Computed values

| compound | space group | system | method | remark | result |
|---|---|---|---|---|---|
| WMoS4 | Cmm2 | holes | HSE06 + spin-orbit coupling | - | thermoelectric power at 900 K and a carrier density of 1e+18 cm⁻³ 596 μV K⁻¹; thermoelectric power at 900 K and a carrier density of 1e+19 cm⁻³ 399 μV K⁻¹; thermoelectric power at 900 K and a carrier density of 1e+20 cm⁻³ 210 μV K⁻¹; thermoelectric power at 900 K and a carrier density of 1e+21 cm⁻³ 89 μV K⁻¹ |
| copper magnesium aluminum oxide CuMg₁₄AlO₁₆ | Pmmm | - | r2SCAN + spin-orbit coupling | The undoped crystal's own electrons and holes change the coefficient by 10 μV/K or more up to 10¹⁸ per cm³ at 900 K, and the second set's often at heavier doping and lower temperature too. Those values hang on the gap, and on giving electrons and holes the same relaxation time. r2SCAN usually makes a gap too narrow. HSE06 gives these bands a gap of 2.64 eV | thermopower S (undoped, T = 900 K) -592 μV K⁻¹ |
| In(TeO₃)Cl | P2₁/c | - | r2SCAN and r2SCAN+rVV10 | - | highest polar LO phonon frequency 803 cm-1 |
| MgCN2 | I-42d | - | r2SCAN meta-GGA | without LO-TO splitting | highest Γ-point phonon frequency 2121 cm-1 |
| InTeBr | P2₁/c | at 300 K | r2SCAN+rVV10 | - | a-axis κph within one 100 nm crystallite 0.38 W m-1 K-1; κL ∥ b (within one 100 nm grain) 0.69 W m-1 K-1; grain-interior phonon thermal conductivity parallel to c at 100 nm grain size 0.71 W m-1 K-1 |
| CuPt-ordered Ga2AsP | R3m | - | r2SCAN meta-GGA | - | Ga c-axis RMS displacement at 298 K 0.087 Å; u_rms,⊥c(Ga, 298 K) 0.087 Å; As c-axis RMS displacement at 298 K 0.080 Å; u_rms,⊥c(As, 298 K) 0.082 Å; P c-axis RMS displacement at 298 K 0.081 Å; u_rms,⊥c(P, 298 K) 0.080 Å |
| calcium titanium nitride Ca₄TiN₄ | P1̄ | at 300 K | r2SCAN meta-GGA | - | a-axis lattice thermal conductivity 4.9 W m-1 K-1; b-direction phonon thermal conductivity kph 4.5 W m-1 K-1; phonon thermal conductivity parallel to c 4.3 W m-1 K-1 |
| palladium selenide Pd₄Se | P4̄2₁c | at 300 K | r2SCAN meta-GGA | metallic, and in good metals electrons carry most of the heat; the lattice part leaves out scattering by electrons, so may be too high | electronic thermal conductivity from the Wiedemann–Franz law at room temperature 14 W m-1 K-1; a-axis κph within one 100 nm crystallite 1.4 W m-1 K-1; κL ∥ b (within one 100 nm grain) 1.4 W m-1 K-1; grain-interior phonon thermal conductivity parallel to c at 100 nm grain size 1.0 W m-1 K-1 |